First-principles data

Crystal, Functional, Remark, d_min(adatom–Pd) at the lowest-energy adsorption site [angstrom], "Adatom height at the lowest-energy site, relative to the outermost atom of the clean surface [angstrom]", Bader charge at the lowest-energy site [e], Absolute Hirshfeld spin moment of the adatom at its most stable site [Bohr magnetons]
single W adatom on the Pd(100) surface, GGA-PBEsol, "the adatom is metastable, as it's lower once it enters or rearranges the surface", 2.34, 0.83, 0.99, 0.00